First-principles data

## C14H12CuN4O4 (P2_1/c, #14)
r2SCAN+rVV10 results
average volume of copper atoms by Bader partitioning: 11.1 Å3
average volume of carbon atoms by Bader partitioning: 9.7 Å3
average volume of oxygen atoms by Bader partitioning: 16.6 Å3
average volume of nitrogen atoms by Bader partitioning: 11.8 Å3
average volume of hydrogen atoms by Bader partitioning: 5.7 Å3

## FeIn2TeO8 (Cmmm, #65)
r2SCAN+U results
average volume of iron atoms by Bader partitioning: 7.6 Å3
average volume of indium atoms by Bader partitioning: 11.1 Å3
average volume of tellurium atoms by Bader partitioning: 8.7 Å3
average volume of oxygen atoms by Bader partitioning: 12.9 Å3

## C9H7ClN2S2 (P21)
r2SCAN+rVV10 results
average volume of carbon atoms by Bader partitioning: 9.8 Å3
average volume of hydrogen atoms by Bader partitioning: 6.6 Å3
average volume of nitrogen atoms by Bader partitioning: 16.4 Å3
average volume of sulfur atoms by Bader partitioning: 23.8 Å3
average volume of chlorine atoms by Bader partitioning: 30.0 Å3

## CaCo4Sn2Ge4 (I-42m)
r2SCAN results
average volume of calcium atoms by Bader partitioning: 13.0 Å3
average volume of cobalt atoms by Bader partitioning: 13.1 Å3
average volume of tin atoms by Bader partitioning: 20.6 Å3
average volume of germanium atoms by Bader partitioning: 18.1 Å3